Calculated properties

CCSD(T)//ωB97X-D3(BJ) predicts that the gas-phase ion-pair formation e⁻ + AlH2(nPr) → AlH2⁻ + nPr⁺ (rearranged) + e⁻ (remark: not checked against measurements) has a reaction threshold energy from thermochemistry at 0 K of 9.45 eV. CCSD(T)//ωB97X-D3(BJ) gives the gas-phase dissociative electron attachment e⁻ + SbF2Cl → SbFCl⁻ + F (remark: not checked against measurements; a ground state's spin is unsure) a reaction threshold energy from thermochemistry at 0 K of 3.22 eV. ωB97M-V//ωB97X-D3(BJ) gives the InI2⁺ + F + 2e⁻ channel in electron ionization of gaseous InFI2 (remark: not checked against measurements) a reaction threshold energy from thermochemistry at 0 K of 11.86 eV. r²SCAN-D4//ωB97X-D3(BJ) gives the gas-phase dissociative ionization e⁻ + SiCpCl → SiCl⁺ + Cp + 2 e⁻ (remark: not checked against measurements) a reaction threshold energy from thermochemistry at 0 K of 10.55 eV. PBE0-D3(BJ)//ωB97X-D3(BJ) gives the gas-phase dissociative electron attachment e⁻ + Et2S → CH3CH2S + C2H5⁻ (parent molecule: diethyl sulfide) (remark: not checked against measurements) a reaction threshold energy from thermochemistry at 0 K of 3.34 eV. B2GP-PLYP-D3(BJ)//ωB97X-D3(BJ) predicts that the reaction RuS2(g) + e⁻ → RuS(g) + S⁻(g) (remark: not checked against measurements; a ground state's spin is unsure) has a reaction threshold energy from thermochemistry at 0 K of 1.95 eV. r²SCAN-D4//ωB97X-D3(BJ) gives the gas-phase ion-pair formation e⁻ + TiCpMe → TiMe⁺ + Cp⁻ + e⁻ (remark: not checked against measurements) a reaction threshold energy from thermochemistry at 0 K of 9.00 eV. ωB97M-V//ωB97X-D3(BJ) predicts that the gas-phase dissociative electron attachment e⁻ + ZrF2(NMe2) → ZrF(NMe2) + F⁻ (remark: not checked against measurements; a ground state's spin is unsure) has a reaction threshold energy from thermochemistry at 0 K of 3.73 eV. r²SCAN-D4//ωB97X-D3(BJ) predicts that the gas-phase dissociative ionization e⁻ + SiMe3(OiPr) → SiMe3 + OiPr⁺ (rearranged) + 2 e⁻ (remark: not checked against measurements) has a reaction threshold energy from thermochemistry at 0 K of 10.47 eV. ωB97M-V//ωB97X-D3(BJ) predicts that the reaction AsO2(OH)(g) + e⁻ → AsO2(g) + OH⁺(g) + 2e⁻ (remark: not checked against measurements) has a reaction threshold energy from thermochemistry at 0 K of 16.12 eV. B2GP-PLYP-D3(BJ)//ωB97X-D3(BJ) predicts that the gas-phase dissociative ionization e⁻ + GeH(NMe2)2 → GeH(NMe2)⁺ + NMe2 + 2 e⁻ (remark: not checked against measurements) has a reaction threshold energy from thermochemistry at 0 K of 9.53 eV. B2GP-PLYP-D3(BJ)//ωB97X-D3(BJ) gives the reaction CoI(CO)3(g) + e⁻ → Co(CO)3(g) + I⁻(g) (remark: not checked against measurements; a ground state's spin is unsure; spin-contaminated) a reaction threshold energy from thermochemistry at 0 K of -0.22 eV. B2GP-PLYP-D3(BJ)//ωB97X-D3(BJ) gives the gas-phase dissociative electron attachment e⁻ + GaCl2(NMe3) → GaCl2⁻ + NMe3 (remark: not checked against measurements) a reaction threshold energy from thermochemistry at 0 K of -1.74 eV. ωB97M-V//ωB97X-D3(BJ) gives ion-pair production in the gas phase (e + TaF5(NH3) → TaF4(NH3)⁺ + F⁻ + e) (remark: not checked against measurements) a reaction threshold energy from thermochemistry at 0 K of 9.43 eV. PBE0-D3(BJ)//ωB97X-D3(BJ) gives the gas-phase dissociative electron attachment e⁻ + SiCl3(OSiH3) → SiCl3⁻ + SiH3O (remark: not checked against measurements) a reaction threshold energy from thermochemistry at 0 K of 2.70 eV. PBE0-D3(BJ)//ωB97X-D3(BJ) gives the gas-phase dissociative electron attachment e⁻ + WMe6 → WMe5⁻ + CH3 (remark: not checked against measurements) a reaction threshold energy from thermochemistry at 0 K of 0.64 eV. B2GP-PLYP-D3(BJ)//ωB97X-D3(BJ) predicts that the gas-phase dissociative ionization e⁻ + isoprene → CH3C(CH2)CHCH + H⁺ + 2 e⁻ (parent molecule: 2-methyl-1,3-butadiene) (remark: this method's mean absolute error is over its lab check's limit) has a reaction threshold energy from thermochemistry at 0 K of 18.25 eV. PBE0-D3(BJ)//ωB97X-D3(BJ) predicts that the Ga(NH2)⁺ + Cl + 2e⁻ channel in electron ionization of gaseous GaCl(NH2) (remark: not checked against measurements) has a reaction threshold energy from thermochemistry at 0 K of 10.96 eV. CCSD(T)//ωB97X-D3(BJ) predicts that the gas-phase dissociative ionization e⁻ + ZrCp(OH) → Zr(OH) + Cp⁺ + 2 e⁻ (remark: not checked against measurements) has a reaction threshold energy from thermochemistry at 0 K of 12.93 eV. PBE0-D3(BJ)//ωB97X-D3(BJ) gives the gas-phase dissociative ionization e⁻ + InH(OMe)2 → In(OMe)2 + H⁺ + 2 e⁻ (remark: not checked against measurements) a reaction threshold energy from thermochemistry at 0 K of 16.34 eV. r²SCAN-D4//ωB97X-D3(BJ) gives the gas-phase dissociative ionization e⁻ + ZnMe(CH2SiMe3) → ZnMe⁺ + CH2SiMe3 + 2 e⁻ (remark: not checked against measurements) a reaction threshold energy from thermochemistry at 0 K of 10.43 eV. r²SCAN-D4//ωB97X-D3(BJ) gives the gas-phase dissociative ionization e⁻ + RhCp(py) → RhCp⁺ + pyridine + 2 e⁻ (py: pyridine) (remark: not checked against measurements) a reaction threshold energy from thermochemistry at 0 K of 8.77 eV. PBE0-D3(BJ)//ωB97X-D3(BJ) predicts that the gas-phase dissociative ionization e⁻ + Hf(NMe2)3(OEt) → Hf(NMe2)2(OEt)⁺ + NMe2 + 2 e⁻ (remark: not checked against measurements) has a reaction threshold energy from thermochemistry at 0 K of 9.32 eV. B2GP-PLYP-D3(BJ)//ωB97X-D3(BJ) gives the gas-phase dissociative electron attachment e⁻ + SiH2(NEt2)2 → SiH2(NEt2) + NEt2⁻ (remark: not checked against measurements) a reaction threshold energy from thermochemistry at 0 K of 3.27 eV.